Calculated properties

* reaction Ir(acac)(CO)2* + H* → Ir(CO)2* + Hacac* on Ir(111), Hacac: acetylacetone (enol), acac: acetylacetonate: RPBE//rev-vdW-DF2 (remark: this method puts whole depositions too far uphill) reaction energy for separately adsorbed reactants and products 0.63 eV